Computed values

r2SCAN meta-GGA predicts that the MgHf4MoN6(10-1) surface (C2/m, #12) has a specific surface energy of 1.59 J/m^2.
r2SCAN meta-GGA gives MgPtMoO6 (P312, #149) a magnetic moment of 0.00 μ_B/atom.
HSE06+D3 gives Cs3Li2CuTe3 (Pmmn) a magnetic moment of 0.00 μ_B/atom.
G0W0 with spin-orbit coupling predicts that Li2In4GaAlSb4Te4 (P-42m, #111) has a calculated energy gap of 1.12 eV.
r2SCAN meta-GGA predicts that Na12(CN2)5 (C2/m, #12) has a ΔE_f of -0.51 eV per atom.
r2SCAN+rVV10 gives LiCoGa2 (Fm-3m, #225) a B_0 of 111 GPa.
r2SCAN meta-GGA gives Hf4Al3Ge5 (Pmm2, #25) a volumetric mass density of 9.07 g/cm^3, an energy above the convex hull of competing phases of 29 meV atom⁻¹, a cohesive energy of 5.15 eV per atom and a DOS at the Fermi level of 0.31 per eV per atom.
r2SCAN meta-GGA gives the MoAlGe(111) surface (F222, #22) a specific surface energy of 1.89 J/m^2.
r2SCAN+U+rVV10 predicts that a (10-3)-oriented surface of Cu(HSO4)2 (copper(II) hydrogen sulfate) (P2_1/c, #14) has a specific surface energy of 0.40 J/m^2.
r2SCAN meta-GGA predicts that PaGe (P6_3/mmc, #194) has a magnetic moment of 0.00 μ_B/atom.
the study of a defect (r2SCAN, against HSE06's band edges) predicts that N replacing O in NaTl7U2O10 (P1, #1) has an E_f(defect) at E_F = (E_V + E_C)/2 for the most favorable chemical potentials of 3.06 eV.
r2SCAN meta-GGA predicts that a (10-11)-oriented surface of YF3 (yttrium fluoride) (P-3c1, #165) has a specific surface energy of 0.83 J/m^2.
r2SCAN meta-GGA predicts that the (10-12) surface of NiAs-type NbS (P63/mmc) has a work function φ of 3.62 eV.
HSE06+D3 gives LiHCO3 (lithium bicarbonate) (P-1, #2) (temperature: 300) a κ_L,c (300 K, BTE, HSE06) of 2.81 W m-1 K-1.
r2SCANh predicts that Rb2HgH4 (Pnma) has a cell volume per atom of 20.4 Å³/atom.
r2SCAN meta-GGA gives ScHf3TiMoN6 (C2, #5) a B_0 of 261 GPa.